Relaxed structures from a DFT study of vanadium (V, which isn't a vacancy) on Si's site next to interstitial C in SiC (P63mc); 4H polytype, on the quasi-cubic site of Si

They can include metastable forms, forms that only their symmetry keeps from distorting, and reference structures, such as a clean host or a free molecule. Many lattices were held, and may come from another functional. Learned potentials proposed many of the starting structures, and made any amorphous part.

A supercell with the defect (81 C, 79 Si and 1 V atoms, charge +2, net moment 1 μB), relaxed in HSE06:
161
Lattice="-6.1558 10.6622 0 7.6948 -2.6655 -10.0772 -12.3116 -5.3311 0" pbc="T T T"
Si -0.001 -5.331 -10.074
Si -4.609 -2.675 -10.075
Si -6.143 -0.009 -10.067
Si -4.603 2.664 -10.065
Si 3.072 5.327 -10.074
C -6.17 -5.328 -8.155
C -3.082 -5.339 -8.199
C -4.622 -2.668 -8.186
C -1.549 -2.668 -8.192
C 1.515 -2.704 -8.222
C -7.671 -2.627 -8.219
C 4.603 -2.647 -8.155
C -9.243 0.006 -8.187
C -6.153 0.01 -8.185
C -3.099 0.005 -8.194
C -0.068 0.019 -8.238
C -10.774 2.671 -8.195
C -7.697 2.663 -8.192
C -4.618 2.672 -8.183
C -1.554 2.677 -8.195
C 1.487 2.714 -8.239
C -6.165 5.323 -8.189
C -3.088 5.342 -8.187
C -0.02 5.352 -8.197
C 3.038 0.025 -8.111
Si 1.363 -0.965 -7.665
Si 3.055 1.965 -7.666
Si -4.606 -6.225 -7.554
Si -3.085 -3.561 -7.563
Si -0.029 -3.578 -7.558
Si -6.156 -3.54 -7.552
Si -7.69 -0.855 -7.556
Si -4.627 -0.886 -7.555
Si -1.586 -0.89 -7.567
Si 4.631 -0.893 -7.579
Si -9.235 1.782 -7.558
Si -6.155 1.784 -7.556
Si -3.089 1.78 -7.557
Si -0.029 1.793 -7.58
Si -7.7 4.434 -7.56
Si -4.624 4.444 -7.555
Si -1.552 4.452 -7.561
Si 1.513 4.48 -7.567
Si -3.094 7.104 -7.552
Si 0.003 7.113 -7.556
V 2.868 0.121 -6.032
C -9.27 -3.346 -5.759
C 1.334 -0.963 -5.76
C -6.169 -3.555 -5.658
C -3.087 -3.559 -5.668
C -10.795 -0.855 -5.675
C -7.688 -0.868 -5.663
C -4.633 -0.887 -5.662
C -1.59 -0.887 -5.672
C -12.306 1.776 -5.662
C -9.234 1.779 -5.664
C -6.157 1.785 -5.661
C -3.089 1.779 -5.662
C -0.019 1.786 -5.681
C -10.758 4.437 -5.661
C -7.697 4.435 -5.666
C -4.623 4.445 -5.66
C -1.55 4.451 -5.664
C -6.175 7.088 -5.663
C -3.089 7.119 -5.656
C -7.683 -6.226 -5.408
Si -0.078 0.013 -5.053
Si 1.489 2.717 -5.051
Si -6.058 -5.296 -4.983
Si -4.612 -2.656 -5.037
Si -1.552 -2.665 -5.044
Si -7.687 -2.633 -5.039
Si -9.238 0.007 -5.043
Si -6.155 0.015 -5.038
Si -3.105 0.006 -5.038
Si -10.762 2.66 -5.032
Si -7.695 2.665 -5.039
Si -4.622 2.67 -5.039
Si -1.559 2.674 -5.044
Si -9.217 5.333 -5.039
Si -6.164 5.319 -5.039
Si -3.088 5.324 -5.034
Si -0.01 5.332 -5.035
Si -1.527 7.901 -4.982
Si -4.646 7.976 -5.04
C -8.668 -5.659 -4.495
C -10.753 -2.685 -3.172
C -7.693 -2.684 -3.155
C -9.23 -0.01 -3.156
C 0.017 -0.01 -3.173
C -9.219 5.331 -3.155
C -7.692 8.001 -3.155
C -4.604 8.003 -3.154
C -9.081 -5.422 -3.139
C -4.608 -2.665 -3.149
C -12.297 -0.024 -3.147
C -6.151 -0.001 -3.146
C -3.074 0.004 -3.145
C -13.821 2.615 -3.119
C -10.764 2.655 -3.15
C -7.692 2.664 -3.148
C -4.615 2.664 -3.144
C -1.535 2.661 -3.15
C -12.255 5.329 -3.118
C -6.152 5.328 -3.148
C -3.072 5.323 -3.143
Si -10.734 -4.47 -2.579
Si -7.601 -4.433 -2.467
Si -12.303 -1.798 -2.519
Si -9.225 -1.783 -2.525
Si -6.147 -1.778 -2.528
Si -3.073 -1.769 -2.519
Si -13.828 0.848 -2.502
Si -10.764 0.877 -2.519
Si -7.695 0.885 -2.528
Si -4.614 0.892 -2.517
Si -1.53 0.888 -2.522
Si -15.353 3.464 -2.466
Si -12.285 3.539 -2.502
Si -3.077 3.546 -2.518
Si -9.229 3.556 -2.528
Si -6.152 3.551 -2.522
Si -10.732 6.228 -2.501
Si -7.69 6.225 -2.53
Si -4.614 6.213 -2.527
Si -6.151 8.881 -2.525
C -10.745 -4.463 -0.668
C -12.308 -1.791 -0.619
C -9.231 -1.782 -0.631
C -6.158 -1.786 -0.637
C -13.835 0.879 -0.62
C -10.771 0.885 -0.624
C -7.7 0.887 -0.633
C -4.619 0.893 -0.605
C -1.532 0.887 -0.62
C -15.382 3.535 -0.601
C -12.309 3.555 -0.617
C -9.247 3.564 -0.64
C -6.158 3.556 -0.611
C -3.078 3.552 -0.605
C -13.834 6.219 -0.602
C -10.765 6.228 -0.615
C -7.706 6.232 -0.641
C -4.615 6.222 -0.632
C -9.238 8.898 -0.617
C -6.154 8.884 -0.63
Si -10.763 -2.682 -0.017
Si -15.378 0.012 -0.025
Si -9.238 -0.006 -0.007
Si -6.169 -0.017 -0.032
Si -3.075 0.006 -0.002
Si 0.014 -0.005 -0.016
Si -10.776 2.663 -0.005
Si -7.724 2.67 -0.04
Si -4.621 2.667 -0.014
Si -1.537 2.659 -0.001
Si -15.378 5.321 0
Si -9.237 5.336 -0.007
Si -6.176 5.35 -0.04
Si -10.775 8.001 0
Si -7.701 8.004 -0.01
